Simulation summary

## a-InGaZnO4 at a low density of 5.24 g/cm³, O atom (bonded to 3 In and 1 Ga; 3.41 Å from the defect) at an O vacancy with one H 3.9 Å away (charge -1; as H on metal; the missing O was bonded to 2 In and 1 Ga; the metals nearest to the vacant site are In at 1.6 Å, In at 2.0 Å, In at 2.9 Å, In at 3.5 Å and Ga at 3.5 Å)
DFT-r2SCAN results
remark: not checked against measurements; a learned potential made the glass; metals trap two of the electrons, and in HSE06 such forms are almost never as stable as charge +1; without the cell's charged background, about 0.2 eV higher per unit of positive charge; with the core hole its sign may differ
initial-state O 1s binding-energy shift (relative to its element's mean in the defect-free film): 0.49 eV
initial-state O 1s binding-energy shift (relative to the same atom without the defect): 0.08 eV

## bare Ni(111) substrate, ordered monolayer of the sulfonic acid C4H10O3S (R-SO3H → RSO3* + ½ H2, R = butyl), packing density 4.81 molecules/nm², 1 per supercell
BEEF-vdW on rev-vdW-DF2 geometries results
remark: not checked against measurements; uncertain by about 0.2 μB
change in the ferromagnetic slab's spin moment on coating: 0.2 μB per molecule

## the reaction RuCl2(CO)3* → RuCl(CO)3* + Cl* on Ru(0001) precovered with 23.6 B per nm², 1.02 nm² cell
harmonic transition-state theory on optB88-vdW//rev-vdW-DF2 results
remark: the same calculation in rev-vdW-DF2 missed its lab check on clean surfaces' barriers; the layer has a lower arrangement that the search missed; the saddle has no imaginary mode on a rigid slab; the search may have missed a lower arrangement of the layer; may be too fast, as any rise to the separated fragments isn't counted; further bonds break past the saddle
log10 of the reaction probability per collision from the gas (300 °C): 0.0

## fluorinated (111) face of bixbyite-structured In2O3 carrying 3.4 bridging fluorine atoms per square nanometer, surface In atom (bonded to 5 O, and to 2 O of the adsorbate; 1.5 Å below the adsorbate-free surface's top heavy atom) beside reacted hexafluoroacetylacetone (enol) (split into C5HF6O2 (on In) and H (on O)), coverage = 0.56/nm2
HSE06 ΔSCF on r2SCAN+rVV10 geometries results
remark: its lab check passed, but had no case like this; other products may be lower
core-level In 3d5/2 binding-energy shift (relative to the substrate's own line): 0.79 eV

## NiSi (MnP-type), (011) twin boundary, Mo on Ni site, substitutional at the most open Ni site, one solute per 0.66 nm²
DFT-r2SCAN results
remark: not checked against measurements
segregation energy from a substitutional site in bulk NiSi (negative if bound): -0.08 eV

## 4H-silicon carbide, substitutional Li impurity at the C site, 4H, Li_C(k), q = +1, Li atom relaxed off-site, akin to an Li_i–vacancy complex
DFT-PBEsol results
remark: from a small supercell, whose images affect the defect strongly
distance from Li to C (the nearest C among the neighbors of Li and of its starting site): 1.90 Å
distance from Li to C (the 2nd to 3rd nearest C among the neighbors of Li and of its starting site): 1.95 Å
distance from Li to Si (the 2 nearest Si among the neighbors of Li and of its starting site): 2.22 Å
distance from Li to Si (the 3rd to 4th nearest Si among the neighbors of Li and of its starting site): 2.32 Å
distance from Li to Si (the 5th nearest Si among the neighbors of Li and of its starting site): 2.34 Å
distance from Li to Si (the 6th nearest Si among the neighbors of Li and of its starting site): 2.35 Å

## amorphous ternary oxide containing indium and gallium in a mole ratio of 3 to 1, Ga atom (bonded to 5 O; 2.56 Å from the defect) at interstitial H (charge -1; as H on metal; nearest metals Ga at 1.7 Å, In at 2.0 Å, Ga at 2.6 Å, In at 3.6 Å and Ga at 3.7 Å)
DFT-r2SCAN results
remark: such values missed their lab check; a learned potential made the glass; usually not the lowest form at this charge
quadrupole coupling C_Q of ⁷¹Ga: -26.8 MHz
field-gradient asymmetry η: 0.61

## amorphous HfO2 with 6.7 OH per nm², F atom (bonded to Ta, and to Hf of the surface; F-Ta 2.11 Å, F-surface Hf 2.18 Å) of intact adsorbed TaF5, coverage 0.84 per nm²
PBEsol ΔSCF on r2SCAN+rVV10 geometries results
remark: not checked against measurements; one small patch, and a learned potential made the glass
core-level F 1s binding-energy shift (relative to F bonded to Ta in gaseous TaF5, a mean over 5 such atoms): -3.35 eV

## amorphous ternary oxide containing gallium and zinc in a mole ratio of 5 to 1, O atom (bonded to 3 Ga; 2.96 Å from the defect) at an O vacancy holding two H (charge 0; as two H on metals; the missing O was bonded to 3 Ga; nearest metals Ga at 1.7 Å, Ga at 1.9 Å, Ga at 2.0 Å, Ga at 3.2 Å and Zn at 3.2 Å)
LAK on r2SCAN geometries results
remark: such values missed their lab check; a learned potential made the glass; includes a lasting rearrangement of the glass
quadrupole coupling C_Q of ¹⁷O: 5.24 MHz

## adsorbate-free W(110), Al atom (bonded to 3 Cl, and to 3 W of the surface) of intact adsorbed AlCl3, coverage = 0.88/nm2
r2SCAN ΔSCF on r2SCAN+rVV10 geometries results
remark: its lab check passed, but had no case like this; its calibration, in a metal, may not carry over; at best metastable, as a reacted form is lower
core-level Al 2p3/2 binding energy (from the Fermi level, calibrated to one measured line): 73.82 eV

## anatase-phase TiO2 with 1 Ti replaced by Nd and 1 O replaced by F in a cell of 16 formula units, lowest in energy of the arrangements tried, cell shape and volume relaxed, space group P1, parent anatase cell axes with a ≤ b
DFT-PBEsol results
remark: the same calculation in r2SCAN+rVV10 missed its lab check; the cell is polar, so this may be a frozen ferroelectric's response
soft-mode frequency along a: 246 cm-1
soft-mode frequency along b: 233 cm-1
soft-mode frequency along c: 266 cm-1
soft-mode share of the ionic permittivity along a: 0.53
soft-mode share of the ionic permittivity along b: 0.32
soft-mode share of the ionic permittivity along c: 0.15

## aqueous-phase reaction between Si(CH3)2(CH2Cl)(OSiH3) and HF forming SiF(CH3)2(CH2Cl) and SiH3(OH), solutes in molecular (undissociated) form, 1 M in pure water, implicit solvation only
PBE0-D3(BJ)/SMD//B3LYP-D4 results
remark: checked against only a few measurements; the continuum hydrates HF too weakly
Gibbs energy of reaction at 25 °C: -29.1 kJ/mol

## hydroxylated α-cristobalite SiO2(101) (single silanols, 4.9 OH/nm²), reaction O-Al(iBu)2* + H2O → O-Al(iBu)(OH)* + isobutane (co-reactant's ligand exchange; following O-H* + Al(iBu)3 → O-Al(iBu)2* + isobutane; the grafted Al is bonded to one O and one OH of the surface), periodic cell with a 1.63 nm² cross section
r2SCAN+rVV10 results
remark: not checked against measurements
reaction energy (from the separated reactants to the separated products): -1.07 eV
reaction energy (from the separated reactants to the separated products, at the best site found): -1.89 eV
reaction energy (from the separated reactants to the adsorbed products, before desorption): -1.48 eV
desorption energy of the gaseous product: 0.41 eV

## bare Mo(110), band of the rock of CH3 bonded to Al and Mo (mixed with the rock of CH3 bonded to Al; the lower in wavenumber of 2 such; one mode per cell) at the reacting site after the step AlMe3 → AlMe2* + Me*, 1.1 nm² cell
r2SCAN+rVV10 results
remark: not checked against measurements; the product may have lower forms
infrared intensity (per cell, field normal to the surface): 0.0 km/mol

## the intermediate in the aqueous cleavage of the Si-Ge bond of SiH(GeH3)(OH)-GeH3 (a cluster model of SiGe) by acid hydrolysis with H3O⁺, 3 further explicit waters, etchant at 1 mol/L, direct path with no adduct; at this point: with the bond broken and a new group on the center
B3LYP-D4/C-PCM results
Si-Ge distance (bond to the leaving group): 4.170 Å

## entrance-channel complex of the gas-phase GaF3 + SiH2I2 → GaF2I + SiH2FI exchange reaction, spin multiplicity 1
ωB97X-D3(BJ) results
Ga-F distance (bond that the reaction breaks): 1.78 Å
Ga-F Mayer bond order (bond that the reaction breaks): 0.87
Si-I distance (bond that the reaction breaks): 2.48 Å
Si-I Mayer bond order (bond that the reaction breaks): 0.98
Ga-I distance (bond that the reaction forms): 2.69 Å
Ga-I Mayer bond order (bond that the reaction forms): 0.45

## reactant complex of the gas-phase ligand exchange Pt(acac)2 + BCl3 → Pt(acac)Cl + BCl2OC(CH3)(CHC(CH3)(O)), singlet; acac: acetylacetonate
ωB97X-D3(BJ) results
entropy at 298 K and 1 bar relative to the separated reactants: -169.1 J/(mol K)
total Hirshfeld charge on the first reactant's atoms: 0.43 e

## the reaction AlH2(MeCp)* → AlH(MeCp)* + H* on Al-terminated D023-ZrAl3(110)
harmonic transition-state theory on RPBE//rev-vdW-DF2 results
log10 of the forward rate constant in s⁻¹ (200 °C): 10.1
log10 of the forward rate constant in s⁻¹ (300 °C): 10.8
log10 of the forward rate constant in s⁻¹ (400 °C): 11.2
log10 of the backward rate constant in s⁻¹ (300 °C, per site at unit coverages): 11.6
log10 of the reaction probability per collision from the gas (300 °C): 0.0

## the aqueous cleavage of the Si-N bond of SiF3-NHSi(CH3)3 (a cluster model of SiCN) by HF, 3 further explicit waters, etchant at 1 mol/L, associative path
PBE0-D3(BJ)/SMD//B3LYP-D4 results
remark: this method missed its lab check; in ωB97M-V/SMD it lies below a neighboring minimum, so is no barrier from that side
Gibbs energy of the second transition state relative to the separated reactants (H transfer, 25 °C): 0.8 kJ/mol

## O at an interstitial site near the interface between (1-100)-oriented 4H-SiC and its SiO2 overlayer, 4H-SiC side of interface 2, 5.5 Å deep, C_1Si_1 in the 0 state, Si_4 in the -2 state
DFT-HSE06 results
remark: one site in one model; its depth differs with its charge
net spin moment (charge state -2): 0.00 μB
length of the O atom's shortest bond, to Si (charge state -2): 1.771 Å
intrinsic atomic orbital (IAO) charge of the O atom (charge state -2): -0.90 e

## vapor-phase SiHCl insertion into a bond of HfI4 producing Hf(SiHClI)I3
ωB97X-D3(BJ) results
Hf-I distance (reacting bond in the first reactant): 2.64 Å
Hf-I Mayer bond order (reacting bond in the first reactant): 1.26
Hirshfeld charge on the Hf in the first reactant: 0.39 e

## cubic Y2O3 in Ia-3, interstitial O, net spin 0 μB at charge 0 and 1 μB at charge -1, in a metastable form at charge 0
DFT-r2SCAN results
remark: one charge is never the lowest (negative U); this method missed its lab check
transition level above valence band (0/-1): 1.31 eV
transition level below conduction band (0/-1): 3.36 eV

## β-Si3N4(0001) covered with NH2 (6.0 nm⁻²) and NH (6.0 nm⁻²), band of the wag of NH2 bonded to Hf and Si (mixed with the Si-N stretch of NH2 bonded to Hf and Si; the 4th highest in wavenumber of 4 such; one mode per cell) at the reacting site after the step N-H* + HfI4 → N-HfI3* + HI, lateral cell size 1.5 nm²
DFT-PBEsol results
remark: such values missed their lab check in r2SCAN+rVV10; the product may have lower forms; less sure, as it couples to atoms that were held
harmonic wavenumber: 748 cm-1

## clean Si0.25Ge0.75(001)-2×1 slab, band of the Si-Ge stretch of GeH3 bonded to Si (mixed with the motion of the slab's own bonds; one mode per cell) at the reacting site after the step GeH4(g) → GeH3* + H* (at the two atoms of one dimer (bare Si and bare Si)), lateral cell size 2.5 nm²
r2SCAN+rVV10 results
remark: not checked against measurements; the product may have lower forms
infrared intensity (per cell, field normal to the surface): 0.1 km/mol

## polar orthorhombic (Pca21) Hf0.5Zr0.5O2 with Al on 6.25% of the cation sites and compensating vacancies on 1.56% of the O sites, (001) film at +1% biaxial strain, one quasi-random Hf15Zr15Al2O63 cell, uniform polarization reversal with oxygen crossing the cation planes, through Pbcm
HSE06 on r2SCAN+rVV10 geometries results
remark: not checked against measurements
switching barrier: 188.9 meV per formula unit

## KTaO3 (potassium tantalate) in Pm-3m, cubic perovskite, uniaxial tensile stress along [100], all other stress components zero
DFT-r2SCAN results
remark: past the first instability in r2SCAN
distance between the Ta-O neighbours that the load stretches most (at 15% tensile strain): 2.295 Å
distance between the Ta-O neighbours that the load stretches most (at 17.5% tensile strain): 2.344 Å
distance between the Ta-O neighbours that the load stretches most (at 20% tensile strain): 2.394 Å
distance between the Ta-O neighbours that the load stretches most (at 22.5% tensile strain): 2.444 Å
distance between the Ta-O neighbours that the load stretches most (at 25% tensile strain): 2.494 Å
distance between the Ta-O neighbours that the load stretches most (at 27.5% tensile strain): 2.544 Å

## first transition state in the aqueous cleavage of the Si-O bond of Si(OSiH3)2(CH3)-OSiH3 (a cluster model of a low-k organosilicate) by HF with H3O⁺, 3 further explicit waters, etchant at 1 mol/L, its parts already together, associative path; at this point: Si-F forms and 2 H transfers
ωB97M-V/SMD//B3LYP-D4 results
Si-O Wiberg bond order (bond to the leaving group): 0.54
intrinsic atomic orbital charge on the central Si: 1.78 e
intrinsic atomic orbital charge on the leaving O: -0.98 e
Si-F Wiberg bond order (forming bond): 0.26

## Al3GaP4 in P-43m, substitutional Mo impurity at the Ga site, ordered alloy
DD-RSH-CAM results
zero phonon line (hole capture at charge 0): 1.38 eV
relaxation energy (hole capture at charge 0): 0.23 eV
mean phonon energy (hole capture at charge 0): 42 meV
lower bound on the Huang Rhys factor (hole capture at charge 0): 5.5
classical barrier to nonradiative capture (hole capture at charge 0): 1.45 eV
emission peak if radiative (hole capture at charge 0): 1.15 eV

## silicon–carbon bond scission by the NH2O⁻ ion in water for SiC or SiCO modeled as the cluster SiF3-CH2SiH3, 3 additional explicit water molecules, 1 M etchant, associative mechanism
LC-ωPBE-D3(BJ)/SMD//B3LYP-D4 results
remark: this method missed its lab check
Gibbs energy of the fourth transition state relative to the separated reactants (H transfer, 25 °C): 66.6 kJ/mol
Gibbs energy of the fourth intermediate relative to the separated reactants (adduct, 25 °C): -26.6 kJ/mol
Gibbs energy of the fifth transition state relative to the separated reactants (Si-C breaks and H transfer, 25 °C): 47.3 kJ/mol
Gibbs energy of the product complex relative to the separated reactants (25 °C): -135.1 kJ/mol

## diamond(100)-(2×1), with one H on each dimer atom, recoil ejection of H from the surface, PKA: outermost H with 1 H–C bond to the surface, E_PKA = 4.908 eV, direction: outward normal, cell: 1.01 nm², temperature: 0 K, one trajectory
r2SCAN molecular dynamics results
magnetic moment within the H's atomic spheres (at 1.88 fs): 0.00 μB
magnetic moment within the H's atomic spheres (at 4.46 fs): 0.00 μB
magnetic moment within the H's atomic spheres (at 8.46 fs): 0.32 μB
magnetic moment within the H's atomic spheres (at 14.17 fs): 0.35 μB

## Co (cobalt) in P63/mmc, under (11-22)[-1-123] shear, all other stress components relaxed
DFT-PBEsol results
lowest phonon frequency (over a small supercell's wavevectors without the translations, negative if imaginary, at 12.2% shear strain): 1.33 THz

## A-lanthanum oxide, complex formed by a substitutional Ge impurity at the La site and a substitutional F impurity at the O site, charge -1, spin 1/2, on the O site with 4 La at a mean 2.39 Å, about C1 symmetry, nucleus: O with 1 Ge at 1.99 Å and 5 La at 2.63 to 2.96 Å, 1.99 Å from the atom with the most spin
r2SCAN on HSE06 geometries results
remark: this charge is never the stable one; in a test radical the isotropic part was over 25% off the all-electron value
isotropic ¹⁷O hyperfine coupling a: -10.1 MHz
axial ¹⁷O hyperfine coupling b (A∥ = a + 2b): -6.49 MHz